First-principles data

DD-RSH-CAM gives P substituting for F in CaF2 (space group Fm-3m) a displacement of the P atom from the lattice site (charge +2) of 2.90 Å.